Calculated properties

We ran r2SCAN+rVV10 on the (001) surface plane of wolframite-type MoO₄Zn (4.9 Å slab) and found that its E_vac − E_VBM is 8.1 eV.
When the neutral Li vacancy (V(Li)) in F₆Li₂Ti (P3̄1m, trigonal) (27-atom simulation cell, with respect to the elemental phases) is calculated with SevenNet-l3i5 (machine-learned potential), the formation energy is 6.3 eV.
We ran r²SCAN on Ga substituting for Pt (next to 5 Se and 1 Te) in Ti2Pt2Se7Te (Pm) (1 in 4) (remark: doubtful: it includes the strain energy of another functional's geometry) and found that its substitutional energy is 0.3 eV.
We ran HSE06 on AlC₂Ta₂Zr₃ (P3m1, trigonal) (remark: doubtful: it includes the strain energy of another functional's geometry) and found that its formation energy per atom is -0.6 eV/atom.
When Nb₅Ta (F4̄3m, cubic) is calculated with r2SCAN+SOC, the theoretical band-gap energy is 0.0 eV.
When neutral N at an interstitial site (Nᵢ) in GeMg₂SiSr₂ (P4mm, tetragonal) (24-atom simulation cell, with respect to the elemental phases) is calculated with SevenNet-0 (machine-learned potential), the formation energy is -0.5 eV.
When Cd replacing Ca (Cd(Ca)) in Au₂CaPd₃ (P6/mmm, hexagonal) (1 in every 6 substituted) is calculated with r2SCAN+SOC, the D(E) averaged from about 0.4 eV below to about 0.4 eV above EF is 0.546 states/eV per atom.
We ran PET-OMat-S+D3(BJ) (machine-learned potential) on a sheet of GdSI (Pmmn) (1 layer) and found that its cleaving energy is 0.2 J/m2.
We ran LDA on C49 Si₂Zr and found that its D(E) averaged from about 0.4 eV below to about 0.4 eV above EF is 0.252 states/eV per atom.
We ran vdW-DF3-opt2 on the (010) surface plane of BiInTe (Pnma, orthorhombic) (6.7 Å slab) and found that its E_vac − E_VBM is 4.6 eV.
We ran BEEF-vdW on the neutral Po vacancy (V(Po)) in zinc blende PoZn (Po-rich environment, 32 atoms per supercell) (remark: doubtful: it includes the strain energy of another functional's geometry) and found that its formation energy is 2.8 eV.
When a sheet of Hf2TiSe2Te4 is calculated with PBEsol, the D(E) averaged from about 0.4 eV below to about 0.4 eV above EF is 0.296 states/eV per atom.